DFT results

Q: What does DFT-HSE06 give for Zn replacing Al near the interface of an amorphous Al₂O₃ layer on amorphous In₃GaZn₂O₈ (interface 1, depth 0.3 Å into a-In₃GaZn₂O₈, 5 oxygen neighbors) (remark: one site in one model; shallow levels aren't counted)?
A: The stable charge state at the VBM of amorphous In₃GaZn₂O₈ is 1 e and the thermodynamically stable charge state for E_F at the a-In₃GaZn₂O₈ CBM is -1 e.